First-principles data

[G0W0@ωB97X-D3(BJ)//ωB97X-D3(BJ)] gaseous HfH(NMe2), name: (dimethylamido)hydridohafnium (remark: not checked against measurements; the spin-orbit correction may lower a closed shell slightly too much): binding energy of occupied level 1 (counted from the highest, with levels of like energy grouped) = 6.3 eV, binding energy of occupied level 2 (counted from the highest, with levels of like energy grouped) = 9.1 eV, binding energy of occupied level 3 (counted from the highest, with levels of like energy grouped) = 10.3 eV, binding energy of occupied level 4 (counted from the highest, with levels of like energy grouped) = 11.9 eV, binding energy of occupied level 5 (counted from the highest, with levels of like energy grouped) = 13.6 eV, binding energy of occupied level 6 (counted from the highest, with levels of like energy grouped) = 14.3 eV